Simulation summary

When tetragonal SrGa<sub>4</sub> (101) on a trigonal Ta<sub>2</sub>C (01-11) substrate is calculated with r2SCAN+rVV10, the work of interfacial separation is 2.67 J/m^2, the shortest interfacial contact distance is 2.62 angstrom and the ΔΦ (SrGa<sub>4</sub> relative to Ta<sub>2</sub>C) is -0.28 eV.
We ran r2SCAN+rVV10 on monoclinic As<sub>2</sub>Te<sub>3</sub> (100) on a hexagonal MoSe<sub>2</sub> (0001) substrate and found that its work of interfacial separation is 0.21 J/m^2, its shortest interfacial contact distance is 3.47 angstrom and its dipole-induced potential shift at the interface is -0.13 eV.